Relaxed structures from a DFT study of interstitial Mg in Ge4SeS3 (P-1)

They can include metastable forms and reference structures, such as a clean host or a free molecule. Learned potentials proposed many of the starting structures, and made any amorphous part.

A periodic cell (Ge32MgS24Se8, charge +2), relaxed in HSE06:
65
Lattice="2.3529 -11.3034 -0.0003 -11.5463 -0.0593 -0.0006 -3.515 2.8268 -10.6645" pbc="T T T"
Ge -11.677 1.214 -10.419
Ge -6.881 -7.452 -9.456
Ge -1.118 -7.355 -9.487
Ge -4.607 -4.52 -9.359
Ge -13.745 -1.777 -9.437
Ge -8.021 -1.79 -9.434
Ge -5.693 1.025 -9.356
S -9.221 -7.92 -9.318
Ge -10.275 -4.656 -9.324
S -13.791 0.614 -9.343
S -3.505 -7.801 -9.169
S -12.713 -5.002 -9.127
S -6.973 -5 -9.095
S -10.381 -2.242 -9.092
S -4.623 -2.113 -9.103
S -8.069 0.625 -9.092
Mg -12.596 1.899 -7.619
Se -6.437 -7.804 -6.977
S -4.072 -4.933 -7.042
Se -0.65 -7.698 -6.902
S -9.793 -4.906 -6.888
Se -7.505 -2.152 -6.937
Se -1.761 -2.021 -6.946
S -10.792 0.515 -6.869
S -5.294 0.685 -6.916
Ge -3.968 -7.325 -6.752
Ge -7.378 -4.672 -6.714
Ge -1.702 -4.547 -6.738
Ge -10.776 -1.842 -6.706
Ge -5.001 -1.727 -6.724
Ge -8.483 0.988 -6.705
Ge -9.851 -7.047 -5.897
Ge -3.293 1.237 -5.785
Ge -8.697 -1.25 -4.164
Ge -1.951 -6.721 -4.066
Ge -4.226 -9.558 -4.022
Ge -11.037 -3.854 -4.025
Ge -5.289 -3.847 -4.037
Ge -9.798 -9.605 -3.876
Ge -7.601 -6.846 -3.938
Ge -2.997 -1.112 -3.926
Se -5.126 -6.394 -3.816
Se -6.255 -0.773 -3.764
S -7.447 -9.221 -3.655
S -1.823 -9.138 -3.725
Se -10.958 -6.404 -3.691
S -8.636 -3.607 -3.732
S -2.911 -3.488 -3.722
Se -12.053 -0.799 -3.737
S -4.556 -9.176 -1.656
S -2.264 -6.348 -1.693
S -5.735 -3.565 -1.657
S 0.028 -3.548 -1.659
S -9.271 -0.674 -1.716
S -7.933 -6.433 -1.579
S 1.33 -9.238 -1.492
S -3.343 -0.78 -1.548
Ge -8.102 -4.012 -1.395
Ge -2.356 -3.94 -1.354
Ge -6.924 -9.528 -1.285
Ge -4.624 -6.762 -1.3
Ge -5.726 -1.167 -1.286
Ge -11.628 -1.224 -1.235
Ge -10.231 -6.912 -0.991
Ge -0.993 -9.744 -0.906

A periodic cell (Ge32MgS24Se8, charge +1, net moment 1 μB), relaxed in HSE06:
65
Lattice="2.3529 -11.3034 -0.0003 -11.5463 -0.0593 -0.0006 -3.515 2.8268 -10.6645" pbc="T T T"
Ge -10.632 -6.331 -10.103
Ge -13.75 -1.755 -9.409
Ge -7.987 -1.568 -9.448
Ge -11.497 0.996 -9.387
Ge -5.715 1.201 -9.358
Ge -6.832 -7.331 -9.338
Ge -1.363 -7.122 -9.344
Ge -4.279 -4.614 -9.255
S -10.318 -2.026 -9.157
S -1.65 -4.797 -9.058
Mg -9.432 -4.274 -9.1
S -4.533 -2.192 -9.097
S -13.858 0.679 -9.105
S -8.071 0.768 -9.067
S -9.247 -7.865 -8.978
S -3.75 -7.748 -9.021
S -7.022 -4.983 -8.923
Se -0.709 -7.63 -6.958
S -10.952 0.668 -7.038
S -5.137 0.677 -7.039
Se -6.487 -7.764 -6.851
Se -7.47 -2.115 -6.936
Se -1.734 -2.016 -6.923
S -9.779 -4.967 -6.761
S -4.153 -4.924 -6.848
Ge -10.752 -1.732 -6.798
Ge -2.793 1.13 -6.755
Ge -1.746 -4.558 -6.679
Ge -4.945 -1.739 -6.748
Ge -8.603 1.019 -6.705
Ge -3.978 -7.339 -6.632
Ge -9.76 -7.326 -6.518
Ge -7.393 -4.653 -6.528
Ge -3.921 -9.585 -4.185
Ge -8.669 -1.281 -4.185
Ge -1.904 -6.712 -3.959
Ge -11.003 -3.856 -3.983
Ge -5.261 -3.82 -3.95
Ge -3.021 -1.073 -3.993
Ge -9.911 -9.546 -3.932
Ge -7.677 -6.718 -3.873
Se -6.196 -0.793 -3.803
Se -12.06 -0.737 -3.756
S -7.478 -9.179 -3.686
S -1.62 -9.124 -3.715
Se -10.955 -6.377 -3.711
Se -5.172 -6.373 -3.71
S -2.89 -3.467 -3.659
S -8.608 -3.617 -3.644
S -4.428 -9.249 -1.787
S -9.095 -0.828 -1.761
Ge -6.635 -9.872 -1.705
S 1.204 -9.112 -1.577
S -2.307 -6.303 -1.586
S -5.703 -3.516 -1.575
S 0.025 -3.448 -1.602
S -3.399 -0.637 -1.618
S -8.041 -6.39 -1.528
Ge -1.19 -9.529 -1.33
Ge -4.626 -6.804 -1.298
Ge -2.371 -3.855 -1.304
Ge -11.547 -1.113 -1.28
Ge -5.768 -1.084 -1.273
Ge -10.418 -6.755 -1.226
Ge -8.082 -3.953 -1.247

A periodic cell (Ge32MgS24Se8), relaxed in HSE06:
65
Lattice="2.3529 -11.3034 -0.0003 -11.5463 -0.0593 -0.0006 -3.515 2.8268 -10.6645" pbc="T T T"
Ge -1.212 -7.323 -9.725
Ge -2.334 -1.736 -9.478
Ge -5.778 0.988 -9.486
Ge -6.982 -7.452 -9.421
Ge -10.312 -4.682 -9.396
Ge -4.6 -4.517 -9.368
Ge -8.064 -1.823 -9.439
Ge -11.542 0.991 -9.413
S -3.549 -7.839 -9.347
S -12.745 -5.01 -9.181
S -9.333 -7.897 -9.086
S -6.976 -5.023 -9.096
S -10.429 -2.275 -9.114
S -4.728 -2.113 -9.138
S -13.929 0.606 -9.134
S -8.15 0.594 -9.125
Se -0.603 -7.813 -7.061
S -4.084 -4.822 -7.056
S -11.018 0.543 -7.077
S -5.257 0.695 -7.118
Se -6.568 -7.884 -6.955
Mg -4.156 -7.271 -7.022
S -9.795 -5.078 -7.032
Se -1.797 -2.109 -6.98
Se -7.587 -2.165 -6.935
Ge -1.733 -4.601 -6.847
Ge -10.832 -1.834 -6.757
Ge -5.089 -1.717 -6.758
Ge -8.663 0.932 -6.757
Ge -2.882 0.948 -6.781
Ge -9.62 -7.456 -6.69
Ge -7.423 -4.693 -6.724
Ge -2.333 -7.604 -5.203
Ge -4.243 -9.639 -3.994
Ge -7.662 -6.794 -3.987
Ge -11.116 -3.968 -3.984
Ge -8.87 -1.276 -3.968
Ge -3.204 -0.981 -3.977
Ge -9.955 -9.579 -3.935
Ge -1.518 -5.697 -3.862
Ge -5.484 -3.828 -3.925
S -1.898 -9.32 -3.802
Se -10.67 -6.548 -3.774
Se -5.133 -6.379 -3.798
Se -12.189 -0.816 -3.793
S -7.579 -9.213 -3.708
Se -6.384 -0.826 -3.738
S -8.612 -3.613 -3.607
S -3.159 -3.36 -3.613
S -2.305 -6.221 -1.672
S -4.656 -9.214 -1.633
S -7.966 -6.419 -1.598
S -0.103 -3.509 -1.64
S -9.297 -0.738 -1.632
S -3.532 -0.689 -1.582
S 1.228 -9.209 -1.513
S -5.819 -3.558 -1.543
Ge -7.033 -9.61 -1.379
Ge -4.678 -6.775 -1.355
Ge -10.346 -6.814 -1.278
Ge -8.182 -3.995 -1.29
Ge -2.505 -3.842 -1.263
Ge -11.661 -1.17 -1.34
Ge -5.903 -1.136 -1.238
Ge -1.112 -9.669 -0.939

A periodic cell (Ge32MgS24Se8, charge +2), relaxed in DD-RSH-CAM:
65
Lattice="2.3529 -11.3034 -0.0003 -11.5463 -0.0593 -0.0006 -3.515 2.8268 -10.6645" pbc="T T T"
Ge -11.677 1.214 -10.432
Ge -6.882 -7.453 -9.463
Ge -1.12 -7.356 -9.501
Ge -4.606 -4.521 -9.364
Ge -13.744 -1.777 -9.442
Ge -8.023 -1.791 -9.446
Ge -5.691 1.022 -9.364
S -9.223 -7.921 -9.322
Ge -10.273 -4.661 -9.33
S -13.79 0.615 -9.347
S -3.508 -7.804 -9.168
S -12.713 -5.001 -9.13
S -6.975 -4.999 -9.101
S -10.383 -2.243 -9.096
S -4.623 -2.113 -9.106
S -8.071 0.625 -9.099
Mg -12.595 1.897 -7.623
Se -6.439 -7.804 -6.976
S -4.072 -4.933 -7.042
Se -0.647 -7.699 -6.909
S -9.791 -4.908 -6.888
Se -7.506 -2.151 -6.941
Se -1.761 -2.017 -6.943
S -10.791 0.516 -6.866
S -5.291 0.684 -6.918
Ge -3.964 -7.326 -6.745
Ge -7.376 -4.674 -6.712
Ge -1.7 -4.551 -6.732
Ge -10.773 -1.842 -6.703
Ge -4.998 -1.727 -6.72
Ge -8.479 0.986 -6.705
Ge -9.845 -7.053 -5.891
Ge -3.288 1.233 -5.778
Ge -8.698 -1.249 -4.178
Ge -1.953 -6.719 -4.067
Ge -4.229 -9.557 -4.023
Ge -11.039 -3.854 -4.026
Ge -5.292 -3.844 -4.041
Ge -9.8 -9.602 -3.877
Ge -7.601 -6.845 -3.941
Ge -3 -1.11 -3.93
Se -5.121 -6.395 -3.815
Se -6.253 -0.775 -3.76
S -7.445 -9.22 -3.656
S -1.825 -9.136 -3.72
Se -10.959 -6.406 -3.683
S -8.637 -3.607 -3.734
S -2.912 -3.487 -3.723
Se -12.053 -0.8 -3.738
S -4.556 -9.175 -1.65
S -2.265 -6.344 -1.687
S -5.734 -3.568 -1.653
S 0.029 -3.548 -1.653
S -9.274 -0.67 -1.724
S -7.93 -6.433 -1.577
S 1.328 -9.237 -1.487
S -3.342 -0.779 -1.548
Ge -8.104 -4.011 -1.393
Ge -6.927 -9.523 -1.278
Ge -4.625 -6.76 -1.29
Ge -2.357 -3.936 -1.347
Ge -5.724 -1.169 -1.275
Ge -11.628 -1.222 -1.226
Ge -10.231 -6.909 -0.976
Ge -0.998 -9.739 -0.896

A periodic cell (Ge32MgS24Se8, charge +1, net moment 1 μB), relaxed in DD-RSH-CAM:
65
Lattice="2.3529 -11.3034 -0.0003 -11.5463 -0.0593 -0.0006 -3.515 2.8268 -10.6645" pbc="T T T"
Ge -10.635 -6.325 -10.095
Ge -7.992 -1.568 -9.464
Ge -13.753 -1.755 -9.419
Ge -11.497 0.996 -9.394
Ge -5.713 1.198 -9.369
Ge -6.828 -7.329 -9.347
Ge -1.375 -7.121 -9.344
Ge -4.281 -4.618 -9.259
S -10.321 -2.034 -9.157
S -1.643 -4.792 -9.057
Mg -9.42 -4.273 -9.092
S -4.539 -2.193 -9.097
S -13.86 0.68 -9.11
S -8.072 0.769 -9.074
S -9.243 -7.867 -8.975
S -3.756 -7.752 -9.023
S -7.011 -4.979 -8.922
Se -0.714 -7.633 -6.957
S -10.948 0.665 -7.038
S -5.135 0.68 -7.042
Se -6.486 -7.772 -6.852
Se -7.475 -2.126 -6.942
Se -1.739 -2.015 -6.924
S -9.776 -4.96 -6.756
S -4.151 -4.921 -6.844
Ge -10.756 -1.734 -6.795
Ge -2.789 1.126 -6.751
Ge -1.743 -4.56 -6.672
Ge -4.946 -1.737 -6.745
Ge -8.597 1.009 -6.702
Ge -3.977 -7.338 -6.627
Ge -9.761 -7.323 -6.51
Ge -7.387 -4.663 -6.519
Ge -3.915 -9.578 -4.195
Ge -8.667 -1.297 -4.198
Ge -1.904 -6.704 -3.962
Ge -11.013 -3.851 -3.992
Ge -5.267 -3.814 -3.954
Ge -3.024 -1.07 -3.994
Ge -9.916 -9.54 -3.941
Ge -7.674 -6.725 -3.871
Se -6.196 -0.788 -3.802
Se -12.058 -0.731 -3.755
S -7.483 -9.189 -3.708
S -1.613 -9.117 -3.72
Se -10.949 -6.373 -3.707
Se -5.166 -6.367 -3.709
S -2.895 -3.467 -3.656
S -8.616 -3.633 -3.644
S -4.428 -9.257 -1.79
S -9.092 -0.818 -1.774
Ge -6.645 -9.859 -1.713
S 1.204 -9.118 -1.574
S -2.307 -6.301 -1.582
S -5.698 -3.517 -1.567
S 0.026 -3.449 -1.596
S -3.398 -0.632 -1.614
S -8.04 -6.389 -1.524
Ge -1.196 -9.522 -1.326
Ge -4.628 -6.811 -1.287
Ge -2.37 -3.852 -1.297
Ge -11.543 -1.112 -1.271
Ge -5.768 -1.083 -1.263
Ge -10.416 -6.761 -1.215
Ge -8.081 -3.947 -1.236

A periodic cell (Ge32MgS24Se8), relaxed in DD-RSH-CAM:
65
Lattice="2.3529 -11.3034 -0.0003 -11.5463 -0.0593 -0.0006 -3.515 2.8268 -10.6645" pbc="T T T"
Ge -1.212 -7.324 -9.742
Ge -2.334 -1.738 -9.487
Ge -5.776 0.986 -9.491
Ge -6.984 -7.451 -9.432
Ge -10.312 -4.685 -9.401
Ge -4.6 -4.518 -9.373
Ge -8.065 -1.823 -9.447
Ge -11.54 0.989 -9.42
S -3.552 -7.841 -9.35
S -12.747 -5.009 -9.187
S -9.334 -7.899 -9.089
S -6.978 -5.02 -9.102
S -10.431 -2.276 -9.118
S -4.73 -2.112 -9.14
S -13.929 0.607 -9.141
S -8.15 0.596 -9.13
Se -0.605 -7.811 -7.068
S -4.085 -4.824 -7.056
S -11.015 0.543 -7.077
S -5.255 0.694 -7.116
Se -6.568 -7.88 -6.957
Mg -4.158 -7.267 -7.031
S -9.794 -5.078 -7.03
Se -1.798 -2.107 -6.978
Se -7.59 -2.162 -6.934
Ge -1.732 -4.604 -6.847
Ge -10.827 -1.836 -6.753
Ge -5.087 -1.719 -6.752
Ge -8.659 0.932 -6.754
Ge -2.876 0.945 -6.781
Ge -9.617 -7.458 -6.686
Ge -7.42 -4.695 -6.721
Ge -2.337 -7.609 -5.208
Ge -4.244 -9.636 -3.994
Ge -7.667 -6.793 -3.992
Ge -11.115 -3.957 -3.983
Ge -8.873 -1.276 -3.973
Ge -3.207 -0.98 -3.983
Ge -9.959 -9.575 -3.939
Ge -1.522 -5.688 -3.856
Ge -5.489 -3.827 -3.926
S -1.894 -9.323 -3.801
Se -10.671 -6.551 -3.772
Se -5.132 -6.383 -3.799
Se -12.188 -0.818 -3.794
S -7.581 -9.213 -3.71
Se -6.383 -0.826 -3.738
S -8.612 -3.615 -3.606
S -3.158 -3.365 -3.614
S -2.303 -6.221 -1.662
S -4.655 -9.215 -1.626
S -7.963 -6.42 -1.596
S -0.1 -3.507 -1.63
S -9.294 -0.738 -1.631
S -3.531 -0.692 -1.581
S 1.227 -9.209 -1.509
S -5.818 -3.559 -1.537
Ge -7.034 -9.607 -1.375
Ge -10.345 -6.815 -1.267
Ge -4.679 -6.773 -1.345
Ge -8.181 -3.996 -1.281
Ge -2.504 -3.839 -1.252
Ge -11.66 -1.167 -1.332
Ge -5.901 -1.136 -1.227
Ge -1.117 -9.668 -0.927

A periodic cell (Ge32MgS24Se8, charge +2), relaxed in HSE06:
65
Lattice="2.3529 -11.3034 -0.0003 -11.5463 -0.0593 -0.0006 -3.515 2.8268 -10.6645" pbc="T T T"
Ge -10.501 -4.438 -10.419
Ge -8.057 -1.8 -9.456
Ge -2.294 -1.703 -9.488
Ge -12.569 -7.428 -9.437
Ge -6.844 -7.442 -9.434
Ge -4.517 -4.626 -9.356
Ge -5.784 1.132 -9.359
S -12.614 -5.037 -9.343
S -10.398 -2.268 -9.318
Ge -11.451 0.995 -9.324
S -4.681 -2.149 -9.169
S -9.205 -7.894 -9.093
S -3.447 -7.765 -9.103
S -6.893 -5.027 -9.092
S -13.889 0.649 -9.127
S -8.15 0.652 -9.095
Mg -11.42 -3.752 -7.619
Se -7.614 -2.152 -6.977
S -5.249 0.719 -7.041
Se -6.329 -7.804 -6.937
Se -0.584 -7.672 -6.946
S -9.615 -5.136 -6.869
S -4.117 -4.966 -6.916
Se -1.826 -2.046 -6.902
S -10.969 0.746 -6.888
Ge -5.144 -1.673 -6.752
Ge -9.599 -7.494 -6.706
Ge -3.824 -7.379 -6.724
Ge -7.307 -4.664 -6.705
Ge -8.554 0.98 -6.714
Ge -2.878 1.105 -6.738
Ge -11.028 -1.395 -5.897
Ge -2.116 -4.415 -5.785
Ge -7.521 -6.901 -4.164
Ge -3.127 -1.07 -4.066
Ge -9.86 -9.506 -4.025
Ge -4.113 -9.499 -4.037
Ge -5.402 -3.906 -4.022
Ge -1.821 -6.764 -3.927
Ge -10.975 -3.953 -3.876
Ge -8.778 -1.194 -3.938
Se -5.079 -6.425 -3.764
Se -6.302 -0.742 -3.816
S -7.46 -9.259 -3.732
S -1.734 -9.14 -3.722
Se -10.877 -6.45 -3.737
S -8.623 -3.569 -3.655
S -2.999 -3.487 -3.725
Se -12.135 -0.752 -3.69
S -4.559 -9.217 -1.657
S 1.204 -9.2 -1.659
S -8.094 -6.326 -1.716
S -5.732 -3.524 -1.656
S -3.441 -0.696 -1.693
S -9.11 -0.782 -1.579
S -2.166 -6.432 -1.548
S 0.153 -3.587 -1.492
Ge -6.925 -9.664 -1.395
Ge -1.179 -9.592 -1.355
Ge -4.549 -6.819 -1.286
Ge -8.1 -3.876 -1.285
Ge -5.8 -1.11 -1.3
Ge -10.451 -6.876 -1.235
Ge -11.408 -1.261 -0.99
Ge -2.17 -4.092 -0.905

A periodic cell (Ge32MgS24Se8, charge +2), relaxed in DD-RSH-CAM:
65
Lattice="2.3529 -11.3034 -0.0003 -11.5463 -0.0593 -0.0006 -3.515 2.8268 -10.6645" pbc="T T T"
Ge -10.501 -4.437 -10.432
Ge -8.058 -1.801 -9.463
Ge -2.296 -1.705 -9.502
Ge -12.568 -7.428 -9.442
Ge -6.847 -7.443 -9.446
Ge -4.515 -4.63 -9.365
Ge -5.783 1.131 -9.364
S -12.614 -5.036 -9.347
S -10.399 -2.27 -9.322
Ge -11.449 0.991 -9.33
S -4.684 -2.152 -9.168
S -9.207 -7.895 -9.096
S -3.447 -7.765 -9.106
S -6.895 -5.027 -9.099
S -13.889 0.65 -9.129
S -8.152 0.653 -9.1
Mg -11.418 -3.754 -7.623
Se -7.616 -2.152 -6.976
S -5.249 0.719 -7.042
Se -6.329 -7.803 -6.941
Se -0.585 -7.669 -6.943
S -9.615 -5.135 -6.866
S -4.115 -4.968 -6.919
Se -1.824 -2.048 -6.909
S -10.967 0.744 -6.888
Ge -9.597 -7.494 -6.703
Ge -3.821 -7.379 -6.72
Ge -7.303 -4.666 -6.705
Ge -5.141 -1.674 -6.745
Ge -8.553 0.978 -6.712
Ge -2.877 1.101 -6.732
Ge -11.022 -1.401 -5.891
Ge -2.111 -4.419 -5.778
Ge -7.521 -6.901 -4.178
Ge -3.13 -1.068 -4.067
Ge -9.862 -9.505 -4.027
Ge -4.116 -9.496 -4.041
Ge -5.405 -3.906 -4.023
Ge -1.823 -6.762 -3.93
Ge -10.976 -3.95 -3.877
Ge -8.778 -1.194 -3.941
Se -5.076 -6.427 -3.76
Se -6.298 -0.743 -3.815
S -7.46 -9.259 -3.735
S -1.736 -9.139 -3.723
Se -10.876 -6.451 -3.738
S -8.621 -3.568 -3.656
S -3.001 -3.484 -3.72
Se -12.136 -0.754 -3.682
S -4.558 -9.22 -1.653
S 1.206 -9.2 -1.653
S -8.097 -6.322 -1.724
S -3.441 -0.693 -1.686
S -5.733 -3.524 -1.65
S -9.107 -0.781 -1.577
S -2.165 -6.431 -1.548
S 0.152 -3.585 -1.487
Ge -6.928 -9.662 -1.393
Ge -1.18 -9.588 -1.347
Ge -4.547 -6.821 -1.275
Ge -8.104 -3.872 -1.278
Ge -5.801 -1.109 -1.289
Ge -10.452 -6.874 -1.227
Ge -11.408 -1.258 -0.975
Ge -2.175 -4.087 -0.895
